DFT results

[HISS] interstitial O near the GeO2/Ge(001) interface, 1.2 Å deep in the Ge from interface 1, bonds to 2 Ge at charge 0 vs. 2 Ge at charge -2 (remark: one site in one model; its rebonding leaves an atom further out short of a bond; not converged with the cell's size; its depth differs with its charge; the same calculation in HSE06 missed its lab check): spacing of the (q/q−1) and (q+1/q) charge transition levels, U_eff = ε(q/q−1) − ε(q+1/q), at q = -1 = -1.28 eV
[r²SCAN] interstitial H near the Al2O3/Ge(001) interface, 0.5 Å into the amorphous Al2O3 from interface 2, the lower (001) face of Ge against Al2O3, bonded to 1 O at charge +1, bonded to 1 O at charge -1 (remark: one site in one model; the H stays a proton, with its electrons on the stack's own atoms; not converged with the cell's size; the same calculation in HSE06 missed its lab check): spacing of the (q/q−1) and (q+1/q) charge transition levels, U_eff = ε(q/q−1) − ε(q+1/q), at q = 0 = -2.06 eV
[TASK] SiO2/GaN(1-100) interface with a nearby oxygen vacancy, d = 0.7 Å from interface 1 into a-SiO2, first shell 1 Ga / 1 Si (remark: one site in one model; the same calculation in HSE06 missed its lab check): spacing of the (q/q−1) and (q+1/q) charge transition levels, U_eff = ε(q/q−1) − ε(q+1/q), at q = +1 = 0.95 eV
[HSE] silicon vacancy close to the Si(001)/Al2O3 interface, 1.8 Å into the Si from interface 2, the lower (001) face of Si against Al2O3, at a site bonded to 4 Si (remark: one site in one model; a nearby site is lower; a lower state of another sort isn't counted; the defect moves or rebonds away from this site; includes a wider rearrangement of the stack; the carrier is trapped on other atoms nearby; this method missed its lab check): spacing of the (q/q−1) and (q+1/q) charge transition levels, U_eff = ε(q/q−1) − ε(q+1/q), at q = 0 = 1.91 eV, spacing of the (q/q−1) and (q+1/q) charge transition levels, U_eff = ε(q/q−1) − ε(q+1/q), at q = -1 = 0.03 eV
[TASK] Ga vacancy (V_Ga) near the heterojunction of pseudomorphic Al0.5Ga0.5N with GaN(0001), GaN (000-1) N-face against Al0.5Ga0.5N, interface 2, 4.2 Å into GaN, site bonded to 4 N (remark: one site in one model; a broken-symmetry spin state; the same calculation in HSE06 missed its lab check): spacing of the (q/q−1) and (q+1/q) charge transition levels, U_eff = ε(q/q−1) − ε(q+1/q), at q = 0 = 0.80 eV
[HSE] H interstitial defect near the HfO2–GaAs(110) interface, 0.2 Å into the GaAs from interface 2, the lower (110) face of GaAs against HfO2, bonded to 1 O at charge +1, bonded to 2 Hf at charge -1 (remark: one site in one model; its depth differs with its charge; this method missed its lab check): spacing of the (q/q−1) and (q+1/q) charge transition levels, U_eff = ε(q/q−1) − ε(q+1/q), at q = 0 = -1.70 eV
[HISS] O_i near the a-HfO2/a-InGaZn4O7 interface, d = 0.1 Å from interface 2 into the a-InGaZn4O7, bonded to 2 O (charge +2), bonded to 1 Ga, 1 Hf and 1 Zn (charge -2) (remark: one site in one model; the same calculation in HSE06 missed its lab check): spacing of the (q/q−1) and (q+1/q) charge transition levels, U_eff = ε(q/q−1) − ε(q+1/q), at q = +1 = 1.21 eV, spacing of the (q/q−1) and (q+1/q) charge transition levels, U_eff = ε(q/q−1) − ε(q+1/q), at q = 0 = 0.89 eV
[HSE] Si vacancy near the interface of SiO2 on the (11-20) face of 4H-SiC, at a depth of 2.3 Å in the 4H-SiC from interface 1, site bound to 4 C (remark: one site in one model; the defect moves or rebonds away from this site; its rebonding leaves an atom further out short of a bond; a broken-symmetry spin state; this method missed its lab check): spacing of the (q/q−1) and (q+1/q) charge transition levels, U_eff = ε(q/q−1) − ε(q+1/q), at q = +1 = 0.76 eV, spacing of the (q/q−1) and (q+1/q) charge transition levels, U_eff = ε(q/q−1) − ε(q+1/q), at q = 0 = 0.59 eV